Calculated properties

* dissociative ionization of gaseous SiH₃(OH) to SiH₃⁺ + OH + 2e⁻ by electron impact: PBE0-D3(BJ)//ωB97X-D3(BJ) (remark: not checked against measurements) thermochemical threshold E_th(0 K) 13.23 eV
* the gas-phase dissociative electron attachment e⁻ + PH2(CF3) → PH2 + CF3⁻: PBE0-D3(BJ)//ωB97X-D3(BJ) (remark: not checked against measurements) thermochemical threshold E_th(0 K) 1.43 eV
* the gas-phase dissociative electron attachment e⁻ + Zn(OH)(Me-amd) → Zn(OH)⁻ + Me-amd, Me-amd: N,N'-dimethylacetamidinato: ωB97M-V//ωB97X-D3(BJ) (remark: not checked against measurements) thermochemical threshold E_th(0 K) 2.07 eV
* electron ionization of gaseous Bi(OH)₂ with neutral loss of Bi(OH) to leave OH⁺ and 2 free electrons: CCSD(T)//ωB97X-D3(BJ) (remark: not checked against measurements) thermochemical threshold E_th(0 K) 15.63 eV
* the gas-phase dissociative ionization e⁻ + NbF2Cl → NbFCl⁺ + F + 2 e⁻: r2SCAN-D4//ωB97X-D3(BJ) (remark: not checked against measurements) thermochemical threshold E_th(0 K) 14.09 eV
* gas-phase dissociative ionization e⁻ + ZnMeF → ZnF⁺ + CH3 + 2 e⁻: ωB97M-V//ωB97X-D3(BJ) (remark: not checked against measurements) thermochemical threshold E_th(0 K) 12.67 eV
* gas-phase dissociative electron attachment e⁻ + SeH(OiPr) → Se(OiPr) + H⁻: CCSD(T)//ωB97X-D3(BJ) (remark: not checked against measurements) thermochemical threshold E_th(0 K) 2.22 eV
* the gas-phase dissociative electron attachment e⁻ + In(NMe3) → In⁻ + NMe3: CCSD(T)//ωB97X-D3(BJ) (remark: not checked against measurements; an atom's spin-orbit lowering may be too small) thermochemical threshold E_th(0 K) 0.09 eV
* the gas-phase dissociative electron attachment e⁻ + InCl2(OEt) → InCl(OEt)⁻ + Cl: CCSD(T)//ωB97X-D3(BJ) (remark: not checked against measurements) thermochemical threshold E_th(0 K) 0.69 eV
* gas-phase ion-pair formation e⁻ + TaCl3(OtBu) → TaCl2(OtBu)⁺ + Cl⁻ + e⁻: r2SCAN-D4//ωB97X-D3(BJ) (remark: not checked against measurements) thermochemical threshold E_th(0 K) 7.37 eV
* gas-phase ion-pair formation e⁻ + RhCp(chd) → RhCp⁻ + chd⁺ + e⁻, chd: 1,3-cyclohexadiene: PBE0-D3(BJ)//ωB97X-D3(BJ) (remark: not checked against measurements; the double hybrid and the other functionals disagree) thermochemical threshold E_th(0 K) 10.51 eV
* gas-phase dissociative ionization e⁻ + Mo(NtBu)Me → Mo(NtBu) + CH3⁺ + 2 e⁻: ωB97M-V//ωB97X-D3(BJ) (remark: not checked against measurements; a ground state's spin is unsure) thermochemical threshold E_th(0 K) 12.59 eV
* electron ionization of gaseous Mg(SiH₃)Cl with neutral loss of MgCl to leave SiH₃⁺ and 2 free electrons: CCSD(T)//ωB97X-D3(BJ) (remark: not checked against measurements) thermochemical threshold E_th(0 K) 10.65 eV
* the gas-phase dissociative electron attachment e⁻ + SnH3(NiPr2) → SnH2(NiPr2)⁻ + H: r2SCAN-D4//ωB97X-D3(BJ) (remark: not checked against measurements) thermochemical threshold E_th(0 K) 1.03 eV
* gas-phase ion-pair formation e⁻ + TaCl4(OSiMe3) → TaCl3(OSiMe3)⁺ + Cl⁻ + e⁻: r2SCAN-D4//ωB97X-D3(BJ) (remark: not checked against measurements) thermochemical threshold E_th(0 K) 6.54 eV
* gas-phase dissociative electron attachment e⁻ + Ir(MeCp)(C2H4) → Ir(C2H4) + MeCp⁻: B2GP-PLYP-D3(BJ)//ωB97X-D3(BJ) (remark: not checked against measurements) thermochemical threshold E_th(0 K) 2.48 eV
* the gas-phase dissociative electron attachment e⁻ + AsH2(vinyl) → AsH(vinyl)⁻ + H: r2SCAN-D4//ωB97X-D3(BJ) (remark: not checked against measurements) thermochemical threshold E_th(0 K) 1.59 eV
* gas-phase dissociative electron attachment e⁻ + Al(tBu)Cl2 → AlCl2⁻ + tBu: ωB97M-V//ωB97X-D3(BJ) (remark: not checked against measurements) thermochemical threshold E_th(0 K) 0.66 eV
* gas-phase dissociative ionization e⁻ + ZnMe(hmds) → ZnMe⁺ + hmds + 2 e⁻, hmds: bis(trimethylsilyl)amido: r2SCAN-D4//ωB97X-D3(BJ) (remark: not checked against measurements) thermochemical threshold E_th(0 K) 11.31 eV
* gas-phase dissociative ionization e⁻ + C4F10 → n-C4F9 + F⁺ + 2 e⁻, parent molecule: decafluorobutane: PBE0-D3(BJ)//ωB97X-D3(BJ) thermochemical threshold E_th(0 K) 22.53 eV
* the gas-phase dissociative electron attachment e⁻ + Si(nBu)Cl3 → Si(nBu)Cl2⁻ + Cl: PBE0-D3(BJ)//ωB97X-D3(BJ) (remark: not checked against measurements) thermochemical threshold E_th(0 K) 2.61 eV
* electron-attachment-induced cleavage of vapor-phase YCl₃(PH₃) into neutral YCl₂(PH₃) and the atomic chlorine anion: B2GP-PLYP-D3(BJ)//ωB97X-D3(BJ) (remark: not checked against measurements) thermochemical threshold E_th(0 K) 2.32 eV
* gas-phase dissociative ionization e⁻ + W(CO)5(CNMe) → W(CO)4(CNMe) + CO⁺ + 2 e⁻, CNMe: methyl isocyanide: B2GP-PLYP-D3(BJ)//ωB97X-D3(BJ) (remark: not checked against measurements) thermochemical threshold E_th(0 K) 16.06 eV
* gas-phase electron-impact dissociative ionization CHF₂I + e⁻ → I⁺ + CHF₂ + 2e⁻: r2SCAN-D4//ωB97X-D3(BJ) thermochemical threshold E_th(0 K) 12.53 eV